DFT results

LAK on r2SCAN geometries run on amorphous Ga2O3, O atom (bonded to 4 Ga; 3.38 Å from the defect) at interstitial H (charge -1; as a hydroxyl; nearest metals Ga at 2.4 Å, Ga at 2.4 Å, Ga at 2.5 Å, Ga at 2.8 Å and Ga at 3.2 Å) (remark: such values missed their lab check; a learned potential made the glass; metals trap two of the electrons, and in HSE06 such forms are almost never as stable as charge +1; includes a lasting rearrangement of the glass) finished: ¹⁷O NMR quadrupolar coupling parameter C_Q = -2.84 MHz
harmonic transition-state theory on r2SCAN+rVV10//rev-vdW-DF2 run on SiC* -> C* + Si* on Al-terminated Al3Ti(110) (remark: the same calculation in rev-vdW-DF2 missed its lab check on barriers) finished: lg(k_fwd/s⁻¹) at 200 °C = 0.8, lg(k_fwd/s⁻¹) at 300 °C = 2.9, lg(k_fwd/s⁻¹) at 400 °C = 4.4, base-10 logarithm of the per-site reverse rate constant in s⁻¹ at 300 °C and unit coverages = 8.5
RPBE//rev-vdW-DF2 run on orthorhombic dimolybdenum carbide (remark: not checked against measurements) finished: formation energy per atom = -0.13 eV atom⁻¹ [measured: formation enthalpy -52.3 kJ/mol (orthorhombic, 298 K)]
r2SCAN run on amorphous In-Ga-Zn-O (In:Ga:Zn = 2:1:1), Ga atom (bonded to 4 O at 1.82 to 1.92 Å), defect-free, quenched sample 2 (remark: such values missed their lab check; a learned potential made the glass; the sign means little, as η is near 1) finished: NQCC C_Q for Ga-71 = 19.7 MHz, EFG asymmetry parameter η = 0.93
rev-vdW-DF2 run on atomic O adsorbed on Al-terminated θ-CuAl2(001) precovered with 13.7 O per nm², 1.46 nm² cell (remark: this method missed its lab check on clean surfaces; the surface itself rearranges; the layer rearranges into a higher form than its reference, and a lower one may exist; the layer has a lower arrangement that the search missed; may include a further rebuilding of the surface) finished: reaction energy of formation from gaseous H2O and gaseous H2 = -1.76 eV, E_ads − E_ads(clean surface), positive if weaker = 0.35 eV
rev-vdW-DF2 with HSE06 band edges run on alpha-aluminum fluoride, Al-site B, with the pure elements as reservoirs (remark: not checked against measurements) finished: formation energy with the Fermi level at midgap = 6.13 eV, stable charge state q at midgap E_F = 0.00 e
optB86b-vdW run on bilayer of α-In2Se3-type Ga2Se3 (fourfold side up) on α-In2Se3-type Ga2Se3 (fourfold side down) in AbBcA BcAaB stacking, sites lettered from the bottom, anions in capitals (remark: not checked against measurements) finished: VB edge position relative to E_vac on the upper side = -4.995 eV, conduction-band minimum (CBM) measured from the upper-surface vacuum level = -4.243 eV
ωB97M-V//ωB97X-D3(BJ) run on the gas-phase dissociative ionization e⁻ + GaCl(OH) → Ga(OH) + Cl⁺ + 2 e⁻ (remark: not checked against measurements) finished: 0 K thermochemical limit for the reaction = 15.06 eV
LDA run on wurtzite ZnO with Mg on 25% of the cation sites, with the dopants confined to every second basal plane, stress-free, Zn36Mg12O48 cell (remark: not checked against measurements) finished: static dielectric constant perpendicular to c at fixed strain = 8.04, clamped static relative permittivity along the c axis = 8.74
rev-vdW-DF2 run on Mo(CH3NCH2) on Mo(110) finished: nearest-neighbour distance from adsorbate Mo to surface Mo = 2.36 angstrom, shortest adsorbate-to-substrate C–Mo bond distance = 2.36 angstrom, shortest adsorbate-to-substrate H–Mo bond distance = 2.13 angstrom, shortest adsorbate-to-substrate N–Mo bond distance = 2.16 angstrom, longest carbon-hydrogen bond length in the adsorbate = 1.14 angstrom, r(Mo–N) within the adsorbate = 2.13 angstrom
optB88-vdW//rev-vdW-DF2 run on O2(ads) on Al3Sc(111) with Al/Sc termination (remark: the same calculation in rev-vdW-DF2 missed its lab check on binding energies; some starts fell apart, so it may be short-lived) finished: adsorption free energy in the harmonic approximation at 200 °C and 10 Pa = -2.67 eV, adsorption free energy in the harmonic approximation at 300 °C and 10 Pa = -2.42 eV, adsorption free energy in the harmonic approximation at 400 °C and 10 Pa = -2.19 eV
LAK ΔSCF on r2SCAN geometries run on amorphous In-Ga-Zn-O (In:Ga:Zn = 1:1:4), random atom, defect-free (remark: not checked against measurements; a learned potential made the glass) finished: maximum ΔE_B(In 3d) over 8 sites, referenced to the mean for In in the defect-free film = 0.39 eV, 1σ spread of the In 3d core-level binding-energy shift over 8 sites = 0.26 eV, O 1s XPS binding-energy shift from the element's mean in the defect-free film (32-site average) = -0.03 eV, O 1s core-level binding energy shift relative to the O average in the defect-free film (minimum over 32 sites) = -0.66 eV, maximum ΔE_B(O 1s) over 32 sites, referenced to the mean for O in the defect-free film = 0.85 eV, 1σ spread of the O 1s core-level binding-energy shift over 32 sites = 0.36 eV
HISS + one-dimensional multiphonon theory with HSE06 coupling run on wurtzite AlN (P63mc), N on Al's site, net spin 0 μB at charge +2 and 1 μB at charge +1 (remark: a lower electronic state was found; the carrier changes its orbital on the way; such values missed their lab check badly, and real capture can be far faster) finished: direct nonradiative multiphonon hole capture cross section at T = 300 K, initial charge state +1 = 2.4e-18 cm²
HSE06 + transition-state theory with a kT/h prefactor run on a Ge dangling bond (backed by three Si) near the interface of SiO2 on relaxed Si0.75Ge0.25(001), 0.5 Å into the Si0.75Ge0.25 from interface 2, total charge 0, reaction: Ge• + H2 → Ge-H + H (remark: one path at one site in one model; this method missed its lab check) finished: order of magnitude, log10(k/s⁻¹), of the forward rate with zero-point vibrational energy correction at 125 °C = -3.7, order of magnitude, log10(k/s⁻¹), of the forward rate with zero-point vibrational energy correction at 400 °C = 3.3
ωB97M-V//ωB97X-D3(BJ) run on gas-phase dissociative ionization e⁻ + Al(tBu) → Al⁺ + tBu + 2 e⁻ (remark: not checked against measurements) finished: 0 K thermochemical limit for the reaction = 8.17 eV
r2SCAN run on non-crystalline InGaZnO4 formed by cooling at 270 kelvin per picosecond, Ga atom (bonded to 4 O; to 5 O without the defect; 2.81 Å from the defect) at interstitial H (charge -1; as a hydroxyl; nearest metals Ga at 2.5 Å, Ga at 2.6 Å, Zn at 2.6 Å, In at 2.7 Å and Ga at 2.8 Å) (remark: not checked against measurements; a learned potential made the glass; it may ionize in a larger cell; metals trap two of the electrons, and in HSE06 such forms are almost never as stable as charge +1; includes a lasting rearrangement of the glass; without the cell's charged background, about 0.2 eV higher per unit of positive charge; with the core hole its sign may differ) finished: initial-state ΔBE(Ga 1s) vs. the Ga mean in the defect-free film = -0.03 eV, defect-induced initial-state shift in the Ga 1s binding energy of the same atom = 0.14 eV
rev-vdW-DF2 run on adsorbed CH2CHCH on the Si-terminated (011) surface of MnP-type RhSi (axis convention b < a < c) finished: shortest adsorbate-to-substrate C–Si bond distance = 1.88 angstrom, shortest adsorbate-to-substrate C–Rh bond distance = 2.31 angstrom, r(C–H) within the adsorbate = 1.10 angstrom, largest C-C bond length inside the adsorbate = 1.50 angstrom
HSE06 run on zinc-blende cadmium sulfide (F-43m), Cd-site Ti (remark: this method missed its lab check) finished: most positive thermodynamically stable charge state = 2 e, q_min (lowest stable charge state) = 0.00 e
r2SCAN+rVV10 run on Y-doped rocksalt Al0.75Sc0.25N with 4.17% of the cation sites substituted, stress-free, one quasi-random Al34Sc12Y2N48 cell finished: effective number of nearest neighbors of N = 5.8, mean bond length at N sites = 2.094 angstrom
B2GP-PLYP-D3(BJ)//ωB97X-D3(BJ) run on the gas-phase dissociative ionization e⁻ + InOI → InO⁺ (as loosely held pieces) + I + 2 e⁻ (remark: not checked against measurements) finished: 0 K thermochemical limit for the reaction = 11.20 eV
PBE0-D3(BJ)//ωB97X-D3(BJ) run on the gas-phase ligand exchange SiH(CH3)3 + BH3 → SiH2(CH3)2 + BH2CH3 (remark: not checked against measurements) finished: enthalpy of activation at 298 K (singlet pathway, from separated reactants) = 29.6 kJ/mol
RPBE ΔSCF on r2SCAN+rVV10 geometries run on RuAl(110) (clean surface), C atom (bonded to 3 H and Al) of intact adsorbed AlMe2(OiPr), coverage 1.00 per nm² (remark: its lab check passed, but had no case like this; at best metastable, as a reacted form is lower) finished: E_B(C 1s) (E_F = 0, calibrated to one experimental line) = 283.52 eV
rev-vdW-DF2 run on the reaction Nb(N(CH3)2)5* + H* → Nb(N(CH3)2)4* + HN(CH3)2* on Si-terminated NbSi2(10-12) (remark: this method puts whole depositions too far uphill) finished: reaction energy with each species adsorbed separately = -1.81 eV
r2SCAN+rVV10 run on F/NH-terminated amorphous Si3N4 (4.3 F nm⁻², 4.3 NH nm⁻²), reaction Ru(tmm)(CO)3 → Ru(tmm)(CO)2* + CO (Ru(tmm)(CO)3 = tricarbonyl(trimethylenemethane)ruthenium), 1.16 nm² cell (remark: not checked against measurements; its edge-sharing tetrahedra may be unusually reactive; one patch of a glass that a learned potential made; the slab has a lower form) finished: E(adsorbed products) − E(separated reactants) = 0.73 eV, reaction energy from the separated reactants to the separated products = 0.90 eV, by-product desorption energy = 0.17 eV